Simulation summary

| Formula | Space group | System | Theory | Remark | Result |
|---|---|---|---|---|---|
| baddeleyite-type HfO2 | - | Ni(i) defect, total magnetic moment 1 μB for q = -1 and 0 μB for q = -2 | DD-r2SCAN | one charge is never the lowest (negative U) | ΔQ (-1/-2) 7.01 amu^½ Å; ΔR_max between charge states -1 and -2 0.78 angstrom |
| hexagonal La2O3 | P-3m1 | interstitial O, net spin 1 μB at charge -1 and 0 μB at charge -2 | HSE06 | one charge is never the lowest (negative U); such values missed their lab check | Franck–Condon relaxation energy in charge state -1 after a vertical transition from charge state -2 1.17 eV; Huang–Rhys factor in charge state -1, starting from the geometry of charge state -2 45; accepting-mode phonon energy ħΩ for charge state -1, along the -1/-2 configuration coordinate 22 meV; Franck–Condon relaxation energy in charge state -2 after a vertical transition from charge state -1 1.36 eV; Huang–Rhys factor in charge state -2, starting from the geometry of charge state -1 51; accepting-mode phonon energy ħΩ for charge state -2, along the -1/-2 configuration coordinate 23 meV |
| RuH3F2 + SiH4 → RuH4F + SiH3F (gas-phase ligand exchange) | - | - | ωB97X-D3(BJ) | - | ΔSr(T = 298 K, P = 1 bar) 13.8 J/(mol K); zero-point energy correction to the reaction enthalpy -1.6 kJ mol⁻¹ |
| reaction Rh(acac)(cod)* + H* → Rh(cod)* + Hacac* on Rh(100) | - | Hacac: acetylacetone (enol), acac: acetylacetonate, cod: 1,5-cyclooctadiene | r2SCAN+rVV10//rev-vdW-DF2 | this method puts whole depositions too far uphill | ΔE_rxn (species adsorbed separately) -0.14 eV |
| amorphous indium gallium zinc oxide with an atomic ratio of In:Ga:Zn = 2:1:3 | - | In atom (neighbours O at 2.11, 2.20, 2.20, 2.26, 2.31 and 2.34 Å; nearest metal Zn at 3.20 Å; 4.17 Å from the defect) at an O vacancy with one H 2.9 Å away (charge 0; as H on metal; the missing O was bonded to 3 In; the metals nearest to the vacant site are In at 2.1 Å, In at 2.5 Å, In at 2.6 Å, Ga at 2.7 Å and Ga at 3.1 Å) | LAK on r2SCAN geometries | not checked against measurements; a learned potential made the glass; the structure isn't a minimum in HSE06; it may ionize in a larger cell; the isotropic part lacks core polarization; this form is never the stable one in HSE06 | ¹¹⁵In hyperfine tensor average (Axx + Ayy + Azz)/3 144 MHz; ¹¹⁵In A-tensor principal value (smallest by absolute value) 141 MHz; second-strongest principal hyperfine coupling to the indium-115 nucleus 141 MHz; A_max(¹¹⁵In) (hyperfine principal value of largest magnitude) 149 MHz |
| amorphous In-Ga-Zn oxide (In:Ga:Zn = 3:2:1) | - | Ga atom (bonded to 5 O; 2.93 Å from the defect) at interstitial H (charge -1; as H on metal; nearest metals In at 1.8 Å, Ga at 2.4 Å, Ga at 2.9 Å, In at 2.9 Å and Zn at 3.0 Å) | r2SCAN | such values missed their lab check; a learned potential made the glass; usually not the lowest form at this charge | NQCC C_Q for Ga-71 12.6 MHz; EFG tensor asymmetry 0.67 |
| O-vacancy–2H complex near the interface of a HfSiO4 overlayer on Si(001) | - | 0.4 Å into the amorphous HfSiO4 from interface 1, the upper (001) face of silicon against HfSiO4 | HSE06 | one site in one model; its depth differs with its charge | spin-only total magnetic moment of the supercell, charge state +2 0.00 Bohr magnetons |
| W | Im-3m | free-standing 1.12 nm thick (110) film, 5 atomic layers, with 7 O atoms/nm² adsorbed in an ordered layer on the top face, 300 K, current along [1-1-1] | RPBE on rescaled r2SCAN geometries | not checked against measurements | width-normalised Sharvin conductance GSh/W 12.0 G₀/nm; ballistic conductance normalised to cross-sectional area 0.825 ×10¹⁵ S/m²; per-area ballistic conductance ratio (G/A)/(G/A)_bulk 0.957; σ/σ_bulk (same constant τ) 0.617; ballistic conductance ratio G/G_clean (same crystallographic direction) 0.716 |
| F diffusion along the Σ17 (530)[001] symmetric tilt grain boundary in bcc Mo | - | - | PBEsol | the same calculation in r2SCAN missed its lab check | segregation energy relative to the most stable site in bulk Mo (negative = favourable) -2.21 eV |
| alpha-quartz GeO2 | P3121 | N(O)-N(O) associate, in the q = 0 charge state | r2SCAN | such values missed their lab check | O 1s binding energy shift from the defect-free crystal in the initial-state approximation, for one atom 3.2 Å from the defect centre (lower value of 2 site types at this distance) 0.12 eV; O 1s BE shift vs. defect-free bulk in the initial-state approximation (single atom 3.2 Å from the defect centre, higher-valued of 2 environments at this distance) 0.27 eV; initial-state EB(defective) − EB(pristine) for O 1s, averaged over 2 atoms 3.6 Å from the defect center 0.05 eV; initial-state chemical shift of the oxygen 1s binding energy for one atom 3.8 Å from the centre of the defect, referenced to the perfect lattice -0.04 eV; initial-state chemical shift of the oxygen 1s binding energy for one atom 4.3 Å from the centre of the defect, referenced to the perfect lattice 0.02 eV; initial-state chemical shift of the germanium 2p binding energy for one atom 4.8 Å from the centre of the defect, referenced to the perfect lattice 0.18 eV |
| MgO in the rock-salt structure with Zn occupying 8 of the 16 Mg sites in the cell | - | single SQS, zero stress, space group P1, pseudocubic axes with a ≤ b ≤ c | PBEsol | the same calculation in r2SCAN+rVV10 missed its lab check | frequency of the a-polarised soft phonon 358 cm-1; soft-mode frequency along the b axis 341 cm-1; polar soft-mode frequency ωSM along c 325 cm-1; relative contribution of the soft mode to the lattice dielectric constant along a 0.16; Δε_soft/ε_ion along b 0.10; Δε_soft/ε_ion along c 0.12 |
| amorphous indium gallium zinc oxide with an atomic ratio of In:Ga:Zn = 2:1:1 | - | Zn atom (bonded to 4 O; 3.05 Å from the defect) at an O vacancy holding one H (charge -1; as H on metal; the missing O was bonded to 1 In, 1 Ga and 1 Zn; nearest metals Zn at 1.5 Å, Ga at 1.8 Å, In at 2.0 Å, Ga at 2.7 Å and Zn at 3.5 Å) | LAK on r2SCAN geometries | such values missed their lab check; a learned potential made the glass; the structure isn't a minimum in HSE06; it may ionize in a larger cell; metals trap two of the electrons, and in HSE06 such forms are almost never as stable as charge +1 | nuclear quadrupole coupling constant C_Q of ⁶⁷Zn 21.9 MHz |
| zinc blende AlN with Mg on 8.33% of the cation sites and Ge on 8.33% of the cation sites | - | stress-free, one quasi-random Al40Mg4Ge4N48 cell | PBEsol | not checked against measurements | ΔE relative to wurtzite 25.3 meV per formula unit |
| amorphous In-Ga-Zn oxide (In:Ga:Zn = 1:2:1) | - | Ga atom (neighbours O at 1.80, 1.88, 1.89 and 1.92 Å; nearest metal Ga at 3.04 Å), defect-free, quenched sample 5 | HSE06 ΔSCF on r2SCAN geometries | not checked against measurements; a learned potential made the glass | Ga 2p XPS binding energy shift vs. the mean over Ga atoms in the defect-free film 0.54 eV |
| 4H-SiC | P63mc | carbon-site fluorine paired with silicon-site vanadium, 4H polytype, charge +1, spin 3/2, on the hexagonal site of C and the quasi-cubic site of Si, about C1 symmetry, nucleus: Si with 4 C at 1.87 to 1.89 Å, 5.31 Å from the atom with the most spin | HSE06 | this charge is never the stable one; a state with opposed spins is lower; the ground state is unsure; the isotropic part lacks core polarization | eigenvalue of A(²⁹Si) closest to zero -13.1 MHz; ²⁹Si A-tensor principal component of second-largest magnitude -13.3 MHz; ²⁹Si A-tensor eigenvalue of greatest magnitude -16.7 MHz |
| the reaction HCOOH* → HCO* + OH* on Ir(111) precovered with 2.9 PF3 per nm² | - | 1.03 nm² cell | harmonic transition-state theory on r2SCAN+rVV10//rev-vdW-DF2 | the same calculation in rev-vdW-DF2 missed its lab check on clean surfaces' barriers; any barrier to entering the layer is left out | log10 of the reactive sticking probability at 300 °C, assuming no blocking by the layer -0.2 |